Computed values

amorphous Al55Mg31Si14 oxide by HSE06 (remark: a learned potential made the glass) → computed gap with tail states 5.00 eV